First-principles data

| Compound | Space group | System | Method | Remark | Result |
|---|---|---|---|---|---|
| non-crystalline InGaZnO<sub>4</sub> | - | O atom (bonded to 2 In, 1 Ga and 1 Zn; 3.47 Å from the defect) at interstitial H (charge -1; as a hydroxyl; nearest metals Zn at 2.2 Å, Zn at 2.3 Å, Ga at 2.4 Å, In at 2.7 Å and In at 3.0 Å) | LAK on r²SCAN geometries | such values missed their lab check; a learned potential made the glass; it may ionize in a larger cell; metals trap two of the electrons, and in HSE06 such forms are almost never as stable as charge +1; includes a lasting rearrangement of the glass | C_Q (e²qQ/h) of ¹⁷O -3.42 MHz |
| HfO<sub>2</sub>(-111) (monoclinic, clean surface) | - | one impact of a neutral 15 eV Ar atom, incident along the normal, aimed at a point 0.1 Å from the middle of the widest gap between the top atoms, on a line that passes 0.30 Å from O 2.0 Å below the top and 1.78 Å from Hf 1.5 Å below the top, slab at 0 K, at the moment of the greatest force on the projectile | PBEsol on r²SCAN geometries | not checked against measurements; one trajectory, not a mean | potential energy V (zero for the slab at rest with the projectile far away) 9.50 eV |
| gas-phase reaction Al(dmap)I2 → Al(CH3)I2 + CH3N(CH3)CH2CHO | - | dmap: 1-dimethylamino-2-propoxide | ωB97M-V//PBE0-D3(BJ) | this method missed its lab check on main-group barriers; the saddle lies below the separated products | ΔH‡ at 298 K for one step 282.2 kJ/mol |
| amorphous SiO2 with 4.1 OH per nm² | - | reaction O-H* + AlMe2(OiPr) → O-AlMe(OiPr)* + CH4 (AlMe2(OiPr) = isopropoxodimethylaluminium) at a full inhibitor layer of acetic acid (bound by AcOH + OH* → C2H3O2* + H2O; 3.4 per nm²), 1.45 nm² cell, gas at 10 Pa | transition-state theory on ωB97M-V//r²SCAN+rVV10 | not checked against measurements; an unconfirmed saddle; one patch of a glass that a learned potential made; the separated products may be too high; the slab has a lower form; with estimated vibrations | log₁₀ of the net reaction rate per surface site (s⁻¹) at 150 °C, side reactions ignored -1.5; log₁₀ of the net reaction rate per surface site (s⁻¹) at 250 °C, side reactions ignored -1.4; log₁₀ of the net reaction rate per surface site (s⁻¹) at 350 °C, side reactions ignored -1.6 |
| magnesium–scandium neutral-atom pair in isolation | - | lowest electronic state found, relative to the separate atoms | scalar-relativistic ωB97M-V | not checked against measurements | pair potential V(r) at r = 0.45 Å 815.1 eV; pair potential V(r) at r = 0.5 Å 597.8 eV; pair potential V(r) at r = 0.6 Å 344.8 eV; pair potential V(r) at r = 0.7 Å 217.4 eV; pair potential V(r) at r = 0.8 Å 147.3 eV; pair potential V(r) at r = 0.9 Å 103.4 eV |
| dissociation step cyclo[CH(O)CHCHCHCHCH]_ads → C<sub>6</sub>H<sub>6</sub>_ads + O_ads on the Mo(110) slab | - | - | RPBE//rev-vdW-DF2 | - | activation barrier relative to the adsorbed reactant 0.26 eV |
| cyclo[C(C)CHCHC(CC)CHCH]_ads → cyclo[C(C)CCHC(CC)CHCH]_ads + H_ads at the ruthenium (0001) surface | - | - | RPBE//rev-vdW-DF2 | not checked against measurements | reaction energy with each species adsorbed separately 0.49 eV |
| organosilicate glass (SiCOH) with CH2 as a quarter of its bridges (modelled as Si32C16O48H32) | - | over 5 cells of 128 atoms | PBE0-D3(BJ) on r²SCAN+rVV10 geometries | the glass is a bond-switching model | theoretical median Γ-point band gap including tail states 7.08 eV |
| the reaction Ti(cyclo[CCHCHCHCH])(N(CH3)2)3* → Ti(N(CH3)2)3* + cyclo[CCHCHCHCH]* on Si-terminated C49-TiSi2(021) (axes a < c < b) | - | - | harmonic transition-state theory on optB88-vdW//rev-vdW-DF2 | the same calculation in rev-vdW-DF2 missed its lab check on barriers | log10 k<sub>fwd</sub> (s⁻¹) at 200 °C 4.9; log10 k<sub>fwd</sub> (s⁻¹) at 300 °C 6.4; log10 k<sub>fwd</sub> (s⁻¹) at 400 °C 7.5; log10 of the backward rate constant in site⁻¹ s⁻¹ at 300 °C and unit coverages 2.6 |
| reaction Ti(Cp)* + H* → Ti* + CpH* on Al-terminated Al3Ti(110) | - | - | rev-vdW-DF2 | this method puts whole depositions too far uphill | reaction energy with each species adsorbed separately 2.15 eV |
| OsAl | Pm-3m | migration of the H interstitial, at the highest saddle for diffusion in three dimensions, H next to 3 Os and 2 Al | DFT-r2SCAN | - | d<sub>min</sub>(H-Os) 1.68 Å; d<sub>min</sub>(H-Al) 1.76 Å; distance from H to the nearest ideal Al lattice site 1.57 Å; hydrogen hopping distance 1.23 Å |
| initially clean Ge(100)-p(2×2) with buckled dimers after adsorption of 3.1 N atoms per nm² | - | 1.28 nm² cell | HSE06//r²SCAN+rVV10 | a rebuilt layer, which a real surface needn't reach; r2SCAN+rVV10 missed its lab check on level shifts | valence band maximum of the slab's upper half relative to vacuum -4.97 eV; CBM of the slab's upper half vs. vacuum -4.05 eV |
| CCHCH2CC adsorbed on Ir(111) | - | - | optB88-vdW//rev-vdW-DF2 | the same calculation in rev-vdW-DF2 missed its lab check | energy of formation from CH<sub>4</sub>(g) and H<sub>2</sub>(g) 5.30 eV |
| diamond (carbon) | - | substitutional As atom neighboring a native C interstitial, charge 0, Cs symmetry, local vibrational mode: the 2nd highest of 4 found about its light atoms, mostly of atoms other than the defect's C | DFT-r2SCAN | the defect's name may not fit its relaxed structure; the defect has a further local mode, which wasn't calculated | harmonic isotope shift ν(¹³C) − ν(¹²C) for substitution of the defect C atom -5.2 cm-1; change in harmonic wavenumber when one carbon-12 atom 1.33 Å from the defect's carbon is replaced by carbon-13 -33.3 cm-1 |
| silicon (Si) | Fd-3m | V_Si at an undissociated 60° perfect dislocation, Burgers vector 1/2⟨110⟩, line along ⟨110⟩, glide plane (111), core structure: glide set, with a 5/7 ring and its core atoms paired along the line, one defect per 15.4 Å of line | DFT-r2SCAN | this method missed its lab check | segregation energy to the dislocation with E<sub>F</sub> at VBM + 0.21 eV, sign chosen so that positive means attraction 3.44 eV; segregation energy to the dislocation with E<sub>F</sub> at VBM + 0.34 eV, sign chosen so that positive means attraction 3.44 eV |
| oxygen vacancy in amorphous indium–gallium–zinc oxide (In:Ga:Zn atomic ratio 5:1:3) | - | mean over sites, Fermi level at the conduction band minimum, against ½O2 | DFT-HSE06 | a learned potential made the glass; not checked against measurements | defect formation energy, q = +2 2.55 eV |
| ScAl | Pm-3m | migration of the O interstitial, under 1 bar of O2, as if the solution stayed dilute and no compound formed | r²SCAN+rVV10 + harmonic transition-state theory on rescaled r²SCAN geometries and vibrations | not checked against measurements; beyond the dilute limit, so only a formal value | log₁₀[Φ/(atoms m⁻¹ s⁻¹)] at 100 °C 54.2; log₁₀[Φ/(atoms m⁻¹ s⁻¹)] at 400 °C 38.1; log₁₀[Φ/(atoms m⁻¹ s⁻¹)] at 800 °C 30.7 |
| one Ni atom on free-standing pristine monolayer 1H-MoS2 | - | where it lands | r²SCAN+rVV10 | this method missed its lab check | absolute out-of-plane displacement from the sheet mid-plane 2.50 Å |
| In-Zn-O in the amorphous phase (In:Zn at. ratio 1:1) | - | O vacancy (charge +1; the missing O was bonded to 2 In and 1 Zn; nearest metals In at 2.0 Å, Zn at 2.1 Å, In at 2.3 Å, In at 3.1 Å and Zn at 3.8 Å) | LAK on r²SCAN geometries | not checked against measurements; a learned potential made the glass; it may ionize in a larger cell; this form is never the stable one in HSE06 | RMS field spread σ<sub>B</sub> of the whole In, Ga and H EPR hyperfine pattern about its center of gravity 528.9 mT; standard deviation of the complete electron paramagnetic resonance line shape from hyperfine coupling to all indium, gallium and hydrogen nuclei but the single largest contributor 11.8 mT; spin-density participation ratio normalised to a cell of about 160 atoms 0.036 |
| gaseous Ti(NH2)2(NMe2)2⁺ | - | doublet, cation of: diamidobis(dimethylamido)titanium | ωB97X-D3(BJ) | - | zero-point vibrational energy 5.811 eV |
| indium antimonide (InSb) | F-43m | (111) coherent twin boundary, a rotation twin, under 2% compressive biaxial strain in the plane | HSE06 on r²SCAN geometries | not checked against measurements | planar fault energy 12.4 mJ/m² |
| strontium-doped tetragonal ZrO<sub>2</sub> (space group P42/nmc) with Sr on 3.12% of its cation sites and compensating vacancies on 1.56% of its O sites | - | clamped to the polar phase's (001) plane at -2% biaxial strain, in its own lowest orientation, one quasi-random Zr31SrO63 cell | DFT (LDA) | not checked against measurements | theoretical band gap (counting any defect levels) 3.77 eV |
| gaseous GaH2(NEt2) | - | name: (diethylamido)dihydridogallium | CCSD(T)//ωB97X-D3(BJ) | - | IE_v 8.25 eV |
| bare W(110) slab | - | inhibitor layer of butyl(dimethylamino)dimethylsilane (bound by SiMe2(nBu)(NMe2) → SiC8H20N* + ½ H2), 1.48 nm² cell, 0.7 molecules per nm² | r²SCAN+rVV10 | - | mean Si-W bond length to the surface 3.17 Å; mean C-W bond length to the surface 2.37 Å; mean N-W bond length to the surface 2.37 Å; average Bader partial charge of the largest surface-bound fragment of a molecule -0.66 e; change in the cell's dipole moment from the uninhibited surface (positive if its positive end points outward) 0.96 e Å |
| electron-attachment-induced fragmentation of vapor-phase CFClI<sub>2</sub> into CClI<sub>2</sub>⁻ and neutral F | - | - | PBE0-D3(BJ)//ωB97X-D3(BJ) | not checked against measurements | E<sub>th</sub> (thermochemical, 0 K) 1.98 eV |
| NiAl | Pm-3m | interstitial P, under 1 bar each of PH3 and H2, if no compound forms | PBEsol on rescaled r²SCAN geometries | not checked against measurements | log10 of the phosphorus solubility (atoms per host atom) at 100 °C -48.6; log10 of the phosphorus solubility (atoms per host atom) at 400 °C -26.3; log10 of the phosphorus solubility (atoms per host atom) at 800 °C -15.7 |
| hydroxylated α-Al<sub>2</sub>O<sub>3</sub>(0001) surface with 15.3 bridging OH groups per nm² | - | band of the Al-O stretch of OH bonded to two Al (one mode per cell) at the reacting site after the step O-H* + MoCl5 → O-MoCl4* + HCl, 1.4 nm² cell | DFT-PBEsol | not checked against measurements; the product may have lower forms; less sure, as it couples to atoms that were held | surface-normal component of the infrared intensity per cell 0.1 km/mol |
| the gas-phase reaction CH3CH(CH3)NH2 → CH3CHCH2 + NH3 | - | - | PBE0-D3(BJ) | the same calculation in ωB97M-V missed its lab check on main-group barriers | ΔH‡ at 298 K for one step 278.2 kJ/mol; entropy change on activation at 298 K and 1 bar, one step 7 J/(mol K) |
| wurtzite AlN co-doped with Zn (8.33% of cation sites) and Ti (8.33% of cation sites) | - | stress-free, one quasi-random Al40Zn4Ti4N48 cell, uniform polarization reversal through the layered hexagonal structure | r²SCAN+rVV10 | not checked against measurements | switching barrier E<sub>b</sub> 177.9 meV per formula unit; relative energy of the reversed state (initial state = 0, dopants not redistributed) 3.8 meV per formula unit; spontaneous polarisation along c, taken as half the switched charge 130.5 μC cm⁻² |
| AlH(CH3)2F* + RuF4* -> Al(CH3)2F* + RuHF4* on Al-terminated RuAl (100) | - | - | optB88-vdW//rev-vdW-DF2 | the same calculation in rev-vdW-DF2 missed its lab check; the barrier may be too low, as DFT didn't follow the whole path; a much lower path may exist | energy barrier measured from the isolated adsorbed reactants 1.35 eV |
| Ga-Zn-O in the amorphous phase (Ga:Zn at. ratio 5:1) | - | Ga atom (bonded to 5 O; 3.66 Å from the defect) at interstitial H (charge -1; as a hydroxyl; nearest metals Ga at 2.4 Å, Ga at 2.6 Å, Ga at 2.6 Å, Ga at 2.8 Å and Zn at 2.8 Å) | DFT-r2SCAN | not checked against measurements; a learned potential made the glass; it may ionize in a larger cell; metals trap two of the electrons, and in HSE06 such forms are almost never as stable as charge +1; includes a lasting rearrangement of the glass; without the cell's charged background, about 0.2 eV higher per unit of positive charge; with the core hole its sign may differ | initial-state Ga 1s core-level binding energy shift relative to the Ga average in the defect-free film 0.27 eV; initial-state contribution to the Ga 1s binding energy shift, referenced to the same atom with no defect present 0.14 eV |
| amorphous indium gallium zinc oxide with an atomic ratio of In:Ga:Zn = 3:1:2 | - | O atom (bonded to 2 In and 1 Ga; to 2 In, 1 Ga and 1 Zn without the defect; 2.36 Å from the defect) at an O vacancy (charge 0; the missing O was bonded to 2 In and 1 Ga; nearest metals In at 1.7 Å, In at 1.9 Å, Ga at 2.3 Å, In at 3.3 Å and In at 3.7 Å) | HSE06 on r²SCAN geometries | such values missed their lab check; a learned potential made the glass; it may ionize in a larger cell | C_Q (e²qQ/h) of ¹⁷O -2.80 MHz |